First-principles data

PET-OMAD-S (machine-learned potential) gives Rh2In2Sn in P-3m1 a lowest q = 0 optical phonon frequency ν_opt (minus sign if imaginary) of 109.2 cm-1.